## Pb₂TaCGe₂ (P3m1), at p = 1 GPa
DFT (PBE) results
ΔV/V: -1.979 %

## Zn₂Th (P6/mmm), sheared by +3.6% between the [11̄00] and [112̄0] axes
LAK results
near-Fermi-level density of states (DOS, window half-width ≈ 0.2 eV): 1.014 states/eV per atom
average Fermi velocity: 3.514 10⁵ m/s